DFT results

Compound & Case & Method & Remark & Decimal log of the ratio of uptake rates on TiN(100) and on HfO₂ at 250 °C \\
\hline
clean TiN(100) vs. a-HfO₂ with 6.7 OH/nm² & initial uptake of MoO2Cl2 after the inhibitor (dimethylamino)trimethylsilane (100 Pa; a layer with a one-molecule gap in each cell wherever it stays), gas-phase precursor at a pressure of 10 Pa & transition-state theory on r2SCAN+rVV10 (no better than guessing on published processes) & this method missed its lab check on sticking probabilities; first steps on ideal surfaces, not a film's selectivity; one patch of a glass that a learned potential made; this approach missed its lab check on selectivity & 0.0 \\